the gamma′-AlCu3 (121) surface was studied in r2SCAN meta-GGA, where its work function equals 4.77 eV.
The (130) surface of Sc2NiSi6 (Cmmm) (no spin) was studied in r2SCAN meta-GGA, where its work function equals 4.79 eV.
The (310) surface of MgAl2Ta2WN6 (Cmcm) was studied in r2SCAN meta-GGA, where its work function equals 3.65 eV.
Within r2SCAN meta-GGA, the AlW3Hf2 (11-23) surface (R-3m, #166) is found to have a work function of 3.94 eV.
the Al3Ni2Li2 (001) surface (I4/mmm, #139) (non-spin-polarized) was studied in r2SCAN meta-GGA, where its work function equals 2.81 eV.
the Nb3Ge5As (201) surface (C2, #5) was studied in r2SCAN+rVV10, where its work function equals 4.39 eV.
Within r2SCAN meta-GGA, the (100) surface of NiPd5 (P4/mmm) is found to have a work function of 4.70 eV.
the Pt3Te8 (11-20) surface (R-3, #148) was studied in r2SCAN+rVV10, where its work function equals 4.68 eV.
Within r2SCAN meta-GGA, the AlTiFe2 (331) surface (Fm-3m, #225) is found to have a work function of 4.12 eV.
The (310) surface of Sc5ON4 (I4/m) was studied in r2SCAN meta-GGA, where its work function equals 2.01 eV.
Within r2SCAN+D4, the (001) surface of AlTiTe3Cl (P2/m) is found to have a work function of 4.94 eV.
the Mo2Nb7C8 (13-2) surface (C2/m, #12) was studied in r2SCAN meta-GGA, where its work function equals 3.75 eV.
the Au4CuRb (131) surface (Cmmm, #65) was studied in r2SCAN meta-GGA, where its work function equals 3.60 eV.
Within r2SCAN meta-GGA, the Pd3Nb (001) surface (Pmmn, #59) is found to have a work function of 4.78 eV.
the Ni2HfSi2 (116) surface (I4/mmm, #139) (non-spin-polarized) was studied in r2SCAN meta-GGA, where its work function equals 4.32 eV.
the SnAc2O (130) surface (Cmcm, #63) was studied in r2SCAN meta-GGA, where its work function equals 3.26 eV.
Within r2SCAN+rVV10, the Nb2AlLiSe4Cl3 (0001) surface (R3, #146) is found to have a work function of 5.53 eV.
the Ga2ZnTi (113) surface (P42/mmc, #131) was studied in r2SCAN meta-GGA, where its work function equals 4.30 eV.
Within r2SCAN meta-GGA, the GaCuBa (001) surface (C2/m, #12) is found to have a work function of 2.09 eV.
the AlCoLa (100) surface (C2/m, #12) (non-spin-polarized) was studied in DFT (PBEsol), where its work function equals 3.29 eV.
Within r2SCAN meta-GGA, the Zn2SrSi2 (103) surface (I4/mmm, #139) is found to have a work function of 3.84 eV.
the WHfN2 (10-13) surface (P63/mmc, #194) was studied in r2SCAN meta-GGA, where its work function equals 3.40 eV.
Within r2SCAN meta-GGA, the CuZrH (102) surface (P4/nmm, #129) is found to have a work function of 3.99 eV.
the AlGaIr2 (331) surface (Fm-3m, #225) was studied in r2SCAN meta-GGA, where its work function equals 4.85 eV.